DFT results

[GW (G0W0 from r²SCAN)] Sn₃SeS₅ in R3, uniaxial strain ε = -0.75% along [112̄0]: calculated band gap = 2.29 eV
[HSE] CuPtPS₂ in Cmc2₁: volume = 16.5 Å³ per atom